Calculated properties

Al3InP4 in P-43m, No. 215, oxygen in an interstitial position, alloy with an ordered atomic arrangement
functional: r2SCAN
remark: this charge state isn't settled
distance from the O atom to its nearest neighbour, P (charge +2): 1.66 Å